Calculated properties

r²SCAN gives an O atom (bonded to 1 In and 2 Ga; 2.92 Å from the defect) at an O vacancy holding one H (charge +1; as H on metal; the missing O was bonded to 2 In and 2 Ga; nearest metals Ga at 1.8 Å, In at 2.1 Å, Ga at 2.3 Å, In at 2.5 Å and In at 3.6 Å) in InGaZnO4 quenched into the amorphous state at 270 K ps⁻¹ (remark: not checked against measurements; a learned potential made the glass; without the cell's charged background, about 0.2 eV higher per unit of positive charge; with the core hole its sign may differ) an initial-state O 1s binding-energy shift (relative to its element's mean in the defect-free film) of 0.48 eV and an initial-state O 1s binding-energy shift (relative to the same atom without the defect) of 0.10 eV.